initially bare NiAl(110), after adsorbing 26.0 O per nm², 0.92 nm² cell by r²SCAN+rVV10 (remark: a rebuilt layer, which a real surface needn't reach; from a provisional projection) => back-bond strength as mean ICOHP before modification, Al–Ni bonds that stay intact at surface Al bonding to 4 added O -1.22 eV, mean ICOHP of the intact Al–Ni back bonds after modification, for surface Al bonded to 4 added O -0.41 eV
elementary step H2O(ads) + O(ads) → 2 OH(ads) on Rh(111) precovered with 11.9 O atoms/nm², 1.01 nm² cell by harmonic transition-state theory on optB88-vdW//rev-vdW-DF2 (remark: the same calculation in rev-vdW-DF2 missed its lab check on clean surfaces' barriers; the layer rearranges into a higher form than its reference, and a lower one may exist) => log10(kf/s⁻¹) at 200 °C, per site at unit coverages 4.7, log10(kf/s⁻¹) at 300 °C, per site at unit coverages 6.1, log10(kf/s⁻¹) at 400 °C, per site at unit coverages 7.1, common logarithm of the rate constant of the back reaction in s⁻¹ per site, at 300 °C and unit coverages 13.1
uncoated RuAl(110) substrate, ordered monolayer of the phosphonic acid C6H7O3P (R-PO(OH)2 → RPO3* + H2, R = phenyl), 3.19 molecules per nm², 2 per cell by optB88-vdW on rev-vdW-DF2 geometries (remark: not checked against measurements; r2SCAN+rVV10's magnetism here may be an artefact; noisy by about 0.05 eV) => work function of the bare surface 4.92 eV
amorphous mixed oxide of indium, gallium and zinc in the atomic proportions 4:2:3, O vacancy holding one H (charge 0; as H on metal; the missing O was bonded to 2 In and 2 Zn; nearest metals In at 1.9 Å, Zn at 2.2 Å, In at 2.3 Å, Zn at 2.3 Å and In at 3.3 Å) by HSE06 on r²SCAN geometries (remark: not checked against measurements; a learned potential made the glass; this form is never the stable one in HSE06) => standard deviation of the full EPR spectrum due to In, Ga and H hyperfine splittings 389.6 mT, residual In, Ga and H hyperfine-induced ESR width without the dominant nucleus (SD of the full spectrum about its centre) 108.8 mT, spin delocalization (participation ratio, fraction of the ~170-atom cell) 0.041
In2O3 (space group Ia-3) with 6.25% of the In atoms replaced by Bi (1.9×10²¹ cm⁻³), periodic array of neutral dopants, site beside 6 O, at the undoped r2SCAN lattice, site symmetry -3, no spin-orbit coupling by LAK on r²SCAN geometries (remark: not checked against measurements; another form is close in energy, and other methods may prefer it) => energy shift of the top of the valence band on doping, with the cores of the host atoms lined up -0.053 eV, Bloch spectral weight of the VB edge 94 %, VBM weight on Bi 0.4 %
the aqueous oxidation of the Al-As bond of AlCl2(H2O)-AsH2 (a cluster model of AlAs) by Br2, 3 further explicit waters, etchant at 1 mol/L, multistep oxidation by ωB97M-V/SMD//B3LYP-D4 (remark: this method missed its lab check; includes the metal's uptake of water; the metal may hold too few waters) => electronic energy change on forming the reactant complex from the isolated reactants -62.2 kJ mol⁻¹, electronic energy of the intermediate relative to the separated reactants (with the bond whole and no new group other than water on the metal after the oxidant has split) -331.5 kJ/mol, electronic energy of TS2 (Al-As bond cleavage) relative to the separated reactants -325.5 kJ mol⁻¹, electronic energy of the product complex relative to the isolated reactants -373.7 kJ mol⁻¹
amorphous In-Ga-Zn oxide (In:Ga:Zn = 1:4:1), Ga atom (bonded to 5 O; to 4 O without the defect; 2.54 Å from the defect) (the higher in coupling of 2 such) at interstitial H (charge -1; as a hydroxyl; nearest metals Ga at 2.4 Å, Zn at 2.4 Å, Ga at 2.5 Å, Ga at 2.5 Å and In at 2.8 Å) by LAK on r²SCAN geometries (remark: such values missed their lab check; a learned potential made the glass; metals trap two of the electrons, and in HSE06 such forms are almost never as stable as charge +1) => C_Q (e²qQ/h) of ⁷¹Ga 26.1 MHz
bare TiO2(110) in the rutile structure, ordered monolayer of the carboxylic acid C8H8O2 (R-COOH → RCOO* + H*, R = benzyl, H* on a surface anion) by optB88-vdW on rev-vdW-DF2 geometries (remark: not checked against measurements; sensitive to the slab's thickness; a small difference, which magnifies errors) => reaction energy ΔEr per molecule inserted into the monolayer (from 2.61 to 3.49 molecules/nm², negative if downhill) -1.8 eV
Cu(111) (clean surface), surface Cu atom (bonded to 9 Cu, and to N of the adsorbate; 0.3 Å above the adsorbate-free surface's top heavy atom; one of 2 alike) beside intact adsorbed Hf(NEtMe)4, coverage 0.67 per nm² by r²SCAN on r²SCAN+rVV10 geometries => Cu Bader charge (ground state) 0.07 e, Bader charge on core-ionised Cu, counting the hole's positive charge 0.56 e
unmodified aluminum (111), ordered monolayer of the alcohol C4H10O (R-OH → RO* + ½ H2, R = butyl), 3.63 molecules per nm², 1 per cell by rev-vdW-DF2 (remark: this kind of calculation missed its lab check) => coating thickness t (highest atom of the surface before coating to highest atom of the monolayer, H ignored) 5.1 Å
α-AlF3(01-12) with one added AlF3 unit, reaction Al(tfac)2* + F* → AlF(tfac)2(g) (tfac = trifluoroacetylacetonate) at the added Al atom (originally bonded to 5 F), 1.92 nm² cell by ωB97M-V//r²SCAN+rVV10 (remark: not checked against measurements) => desorption energy of the etching product 3.89 eV
clean Si0.5Ge0.5(100)-p(2×2) with asymmetric dimers after uptake of 13.1 Br/nm², removal of one surface atom as GeBr4(g), 1.23 nm² cell by r²SCAN+rVV10 (remark: not checked against measurements; a rebuilt layer, which a real surface needn't reach; an upper bound; one random arrangement of the alloy) => minimum removal energy over the sites sampled, any ligands coming from the surface 2.38 eV
diamond-cubic germanium, substitutional Co impurity, at the measured lattice, charge -1, spin 1, about C3v symmetry, nucleus: Co with 4 Ge at 2.36 to 2.39 Å, part of the defect and with the most spin by hybrid DFT (HSE06) (remark: transition-metal guests' couplings missed their lab check; sensitive to the k-mesh; the orbital term is left out, and may be large) => smallest-magnitude principal value of the ⁵⁹Co hyperfine tensor -53.5 MHz, cobalt-59 hyperfine coupling tensor eigenvalue with the second-largest absolute value -53.5 MHz, ⁵⁹Co A-tensor principal component (largest in magnitude) -118 MHz, core contribution to the ⁵⁹Co Fermi-contact hyperfine constant -272 MHz
decomposition of AlI3* to AlI2* + I* over Al/Ir-terminated IrAl(110) in the presence of coadsorbed PF3 (2.9 nm⁻²), 1.02 nm² cell by harmonic transition-state theory on r²SCAN+rVV10//rev-vdW-DF2 (remark: the same calculation in rev-vdW-DF2 missed its lab check on clean surfaces' barriers; an adsorbed state may be short-lived; the saddle has no imaginary mode on a rigid slab; the layer rearranges into a higher form than its reference, and a lower one may exist; may be too fast, as any rise to the separated fragments isn't counted) => lg(k_fwd/s⁻¹) at 200 °C 12.5, lg(k_fwd/s⁻¹) at 300 °C 12.6, lg(k_fwd/s⁻¹) at 400 °C 12.6
amorphous In-Ga oxide (In:Ga = 1:2), O atom (neighbours Ga at 1.79 Å (which has 4 O), Ga at 1.97 Å (5 O), In at 2.11 Å (6 O)), defect-free, quenched sample 7, 1 eV broadening, energy scale calibrated to ZnO's measured peak by LAK with a full core hole on r²SCAN geometries (remark: such values missed their lab check; a learned potential made the glass) => onset energy of the oxygen K-edge NEXAFS spectrum at the 0.25 Mb level 532.29 eV, centroid energy of the O K-edge absorption spectrum between 528 and 548 eV 538.74 eV, O K-edge XAS peak position (1st of 4 peaks) 534.0 eV, energy of the 2nd of 4 peaks in the O K-edge XANES 535.8 eV, photon energy at the 3rd of 4 O K-edge absorption maxima 540.4 eV, O K-edge XAS peak position (4th of 4 peaks) 544.7 eV
HF-dosed hydroxylated monoclinic HfO2(-111) slab with 2.3 terminal and 2.3 bridging OH nm⁻² and 6.1 HF nm⁻², recoil ejection of H2O from the surface, kick along the outward normal to the group H2O as a whole, which has no covalent bonds to the surface and whose O is outermost, 1.31 nm² cell at 0 K, one trajectory after a recoil of 0.8847 eV by r²SCAN molecular dynamics (remark: may be off, as the trajectory didn't conserve energy well) => normal kinetic energy of H2O at 17.8 fs 0.72 eV, normal kinetic energy of H2O at 37.3 fs 0.49 eV, normal kinetic energy of H2O at 61.3 fs 0.32 eV, normal kinetic energy of H2O at 91.3 fs 0.22 eV
the reaction AlCl* + H* → Al* + HCl* on Al-terminated Ni2Al3(10-11) by RPBE//rev-vdW-DF2 (remark: this method puts whole depositions too far uphill) => ΔE_rxn (species adsorbed separately) 2.02 eV
amorphous In-Ga-Zn oxide (In:Ga:Zn = 2:3:1), O atom (bonded to 1 In, 1 Ga and 1 Zn; to 1 In, 1 Ga and 2 Zn without the defect; 3.25 Å from the defect) at an O vacancy with one H 4.2 Å away (charge -1; as H on metal; the missing O was bonded to 2 In and 2 Ga; the metals nearest to the vacant site are In at 1.6 Å, Zn at 1.8 Å, Ga at 1.9 Å, Ga at 3.1 Å and Ga at 3.6 Å) by DFT (r2SCAN) (remark: such values missed their lab check; a learned potential made the glass; it may ionize in a larger cell; metals trap two of the electrons, and in HSE06 such forms are almost never as stable as charge +1) => C_Q(¹⁷O) 5.69 MHz, electric-field-gradient (EFG) asymmetry η 0.32
O interstitial near the amorphous HfO2/amorphous In3GaZn2O8 interface, 4.3 Å into the amorphous In3GaZn2O8 from interface 2, bonded to 2 In + 2 Zn at charge +2, bonded to 3 In + 1 Zn at charge -2 by hybrid DFT (HSE06) (remark: one site in one model; includes a wider rearrangement of the stack; the defect moves or rebonds away from this site; not converged with the cell's size; this method missed its lab check) => effective Hubbard correlation energy U of the defect at charge 0 0.45 eV
a Ga vacancy near the interface of pseudomorphic Al0.5Ga0.5N on GaN(0001), 4.1 Å into the Al0.5Ga0.5N from interface 1, the Ga face, (0001), of GaN against Al0.5Ga0.5N, at a site bonded to 4 N, Fermi level at the VBM of GaN, against α-Ga by DFT (r2SCAN) (remark: one site in one model; the defect moves or rebonds away from this site; not checked against measurements) => formation energy (q = +3) 7.67 eV, formation energy (q = +2) 8.07 eV
an antiparallel bilayer of GaSe-type InS on SnSe2 in AbC BaaB stacking, sites lettered from the bottom, anions in capitals, strained to a common lattice by DFT (LDA) (remark: not checked against measurements) => VB edge position relative to E_vac on the upper side -6.214 eV, vacuum-aligned CBM (top-side vacuum reference) -5.548 eV
theta-alumina, H–N complex (H_i–N_O), in its lowest form at each charge by DD-r²SCAN (remark: not checked against measurements) => relaxation volume of the defect with charge 0 3.7 Å³, rate of change of formation energy with (001) in-plane biaxial tensile strain at charge 0 -86 meV/%, dE_f/dε (uniaxial stress ∥ [100], tensile ε > 0, q = 0) -41 meV/%
the reaction Al(CH3CH(CH2)CH3)* + H* → Al* + CH3CH(CH3)CH3* on Al/Cu-terminated θ-CuAl2(101) by rev-vdW-DF2 (remark: this method puts whole depositions too far uphill) => ΔE_rxn (species adsorbed separately) -0.16 eV
decomposition of Si2H6* to SiH3SiH2* + H* over silicon-terminated NiSi2(111) with preadsorbed nickel (15.6 atoms/nm²), 1.15 nm² cell by r²SCAN+rVV10//rev-vdW-DF2 (remark: the same calculation in rev-vdW-DF2 missed its lab check on clean surfaces' barriers; the surface itself rearranges; an adsorbate has partly split) => reaction barrier measured from the adsorbed reactant 0.55 eV
In diffusion in bulk hcp Ru by DFT (PBEsol) (remark: the same calculation in r2SCAN missed its lab check) => Arrhenius activation energy for diffusion, including any point-defect formation term 5.04 eV
SiO2(0001) (α-quartz) bearing 9.7 F nm⁻², etch step (*O)SiF3 + Cl(g) → *O• + SiClF3(g) (Cl• breaking the last Si-O back bond, from the Si side; once the site has reacted with 1 HF), 1.44 nm² cell by r²SCAN+rVV10 (remark: not checked against measurements) => desorption energy of the product molecule 0.50 eV
carbon (Fd-3m), substitutional Cr impurity, charge 0, spin 1, about Td symmetry, nucleus: Cr with 12 C at 1.78 to 2.57 Å, part of the defect and with the most spin by r²SCAN on HSE06 geometries => atomic spin population (Voronoi partitioning) 1.872 electrons
amorphous TiSi2O6 network, reaction Si-O + NH3 → Si-NH2 + H-O of one molecule with one Si-O bond, at one 1.64 Å bond picked for a low transition state, with the attacked Si bonded to 4 O, and the leaving O to 1 Si and 1 Ti at an angle of 140° to the bond, at the transition state by r²SCAN+rVV10 (remark: a learned potential made the glass) => distance between the attacked Si and the leaving O 2.30 Å, internuclear distance r between the attacked silicon and the nitrogen of the attacking molecule 1.84 Å, N–H distance (N from the molecule, H the transferred atom) 1.02 Å, leaving O–transferred H separation 2.15 Å
3C-silicon carbide (F-43m), Cu-for-Si substitution, 3C polytype, charge -2, spin 1/2, about C1 symmetry, nucleus: C with 3 Si at 1.81 to 1.83 Å and 1 Cu at 2.02 Å, 2.02 Å from the atom with the most spin by PBEsol on HSE06 geometries => ¹³C Fermi contact term a 17.1 MHz, ¹³C anisotropic hyperfine parameter b (A∥ = a + 2b) 11.3 MHz, atomic spin population (Voronoi partitioning) 0.122 electrons
C-type yttrium oxide, N–Ca complex (N_O–Ca_Y), charge -1, spin 1/2, on the Y site with 6 O at a mean 2.28 Å, about C1 symmetry, nucleus: Y with 1 N at 2.27 Å and 5 O at 2.27 to 2.33 Å, 2.27 Å from the atom with the most spin by PBEsol on HSE06 geometries (remark: the isotropic part lacks core polarization) => A_iso(⁸⁹Y) 8.18 MHz, ⁸⁹Y uniaxial hyperfine constant (A∥ − a_iso)/2 -0.21 MHz
near-interfacial H_i defect in the SiO2-on-4H-SiC(1-100) structure, 1.8 Å into the 4H-SiC from interface 2, bonded to 1 Si at charge +1, bonded to 1 Si at charge -1 by hybrid DFT (HSE06) (remark: one site in one model; includes a wider rearrangement of the stack; involves a charge that breaks a bond of the interface's own; the defect moves or rebonds away from this site; this method missed its lab check) => vertical transition level for charge 0 to -1 above the VBM of 4H-SiC 2.72 eV, relaxation energy after the vertical transition from charge 0 to -1 0.69 eV, vertical transition level for charge -1 to 0 above the VBM of 4H-SiC 1.30 eV, relaxation energy after the vertical transition from charge -1 to 0 0.73 eV, 1D configuration coordinate offset ΔQ, charge states 0/-1 1.8 amu^½ Å
bare TiC(100), ordered monolayer of the thiol C12H26S (R-SH → RS* + ½ H2, R = dodecyl), 5.36 molecules per nm², 1 per cell by rev-vdW-DF2 (remark: this kind of calculation missed its lab check; such changes were mostly too negative) => work function change upon coating -2.12 eV